Calculated properties

BaSrMgS₂I₂ (I4mm) by HSE06 hybrid DFT → Debye temperature from elastic constants 214.2 K
BaCuCrS₃ (barium copper chromium sulfide) (P2₁/m) by SevenNet-0 (machine-learned potential) → Debye temperature from elastic constants 267.0 K
Hf₃ZrNi₄Ga₂Bi₂ (C2) by PET-OMat-S (machine-learned potential) → Debye temperature from elastic constants 322.0 K
LiAg₃Lu₄Te₈ (lithium silver lutetium telluride) (P3̄m1) by PET-MAD-S 1.6 (machine-learned potential) → Debye temperature from elastic constants 170.0 K
Ta₂O₅ (tantalum oxide) (C2/m) by DFT (PBEsol) → Debye temperature from elastic constants 260.9 K
In₂B₂As₃Sb (Cm) by MACE-MPA-0 (machine-learned potential) (remark: doubtful: it relaxed to a cell whose proportions differ from the given one's by over 8%) → Debye temperature from elastic constants 208.3 K
In₂Al₂PSb₃ (Cmm2) by HSE06 hybrid DFT → Debye temperature from elastic constants 271.3 K
CaSn₂Te₃ (calcium tin telluride) (Immm) by DFT (PBEsol) → Debye temperature from elastic constants 219.7 K
Sc₃GaO (scandium gallium oxide) (Pmmm) by r2SCAN meta-GGA → Debye temperature from elastic constants 371.4 K
intermetallic W₇Mo₅ (C2/m) by DFT (PBEsol) → Debye temperature from elastic constants 405.3 K
InGa₂As₂Sb (Imm2) by PET-MAD-S 1.6 (machine-learned potential) → Debye temperature from elastic constants 263.8 K
intermetallic Nb₄Co₅NiAl₂ (Amm2) by MACE-MPA-0 (machine-learned potential) → Debye temperature from elastic constants 421.1 K
Pd13Si2 (P-1) by DFT (PBEsol) → Debye temperature from elastic constants 270.9 K
intermetallic BaRhZn₂ (R3m) by DFT (PBEsol) → Debye temperature from elastic constants 200.8 K
NaAgGa₂Te₄ (sodium silver gallium telluride) (I4̄) by r2SCAN meta-GGA → Debye temperature from elastic constants 147.2 K
Sb₅Se₅S₂ (C2/m) by DFT (PBEsol) → Debye temperature from elastic constants 155.1 K